At the r2SCAN meta-GGA level, Zr2FeP (P21/m) shows a V_zz at the Fe nucleus of 4.39 ×10²¹ V/m², a Fe quadrupolar asymmetry parameter η_Q of 0.46, a V_zz at the P nucleus of -0.71 ×10²¹ V/m² and a P quadrupolar asymmetry parameter η_Q of 0.73.
At the r2SCAN meta-GGA level, La8 Pd1 Sn2 (C2/m, no. 12) shows a density of electronic states at ε_F of 0.92 per eV per atom.
At the r²SCAN+U level, F6 Mn1 Sr1 (R-3, no. 148) shows a bulk-to-shear modulus ratio of 1.62, a longitudinal elastic wave velocity (v_l) of 2.86 km s⁻¹, a transverse sound velocity of 1.67 km s⁻¹, a Debye velocity of 1.85 km s⁻¹, a Debye temperature T_D of 226 K and a minimum lattice thermal conductivity of 0.58 W m-1 K-1.
According to r²SCAN+U, Mg11Mn2O13 (Immm) has an elastic stiffness constant C44 of 139 GPa, an elastic stiffness constant C55 of 95.7 GPa and an elastic stiffness constant C66 of 140 GPa.
At the r2SCAN meta-GGA level, Al1 Er1 (Pbcm, no. 57) shows an elastic stiffness constant C44 of 46.7 GPa, an elastic stiffness constant C55 of 36.8 GPa and an elastic stiffness constant C66 of 57.7 GPa.
At the r2SCAN meta-GGA level, Co4 Cu1 Ti3 (R-3m, no. 166) shows a Drude plasma frequency of 3.13 eV, a root mean square (RMS) electron velocity on the Fermi surface of 3.36 ×10⁵ m/s, a ρ·λ of 18.1 ×10⁻¹⁶ Ω m², a lowest plasma frequency ω_p of 3.04 eV, a maximum plasma frequency of 3.17 eV and a ρλ along the most favorable axis of 17.9 ×10⁻¹⁶ Ω m².
At the r2SCAN meta-GGA level, Ge1 P2 Sc6 Se3 (C2/m, no. 12) shows a Sc 3d contribution to N(E_F) in states per eV per Sc atom of 0.57, a Ge 4s contribution to N(E_F) in states per eV per Ge atom of 0.003, a Ge 4p contribution to N(E_F) in states per eV per Ge atom of 0.11, a P 3p contribution to N(E_F) in states per eV per P atom of 0.051 and a Se 4p contribution to N(E_F) in states per eV per Se atom of 0.064.
At the r²SCAN+rVV10 level, Br5 Cs2 Ga1 (I4mm, no. 107) shows a centroid of the occupied Br 4p PDOS (E_VBM = 0) of -1.36 eV.